Compound  Symmetry  Functional  Result
KPt2Te2  P63/mmc  phonons alone in PBEsol, at 300 K  mean free path of electrons at 300 K 10.3 nm
ordered K0.5Na0.5N3  Cmme  r2SCAN meta-GGA  calculated least direct gap 4.42 eV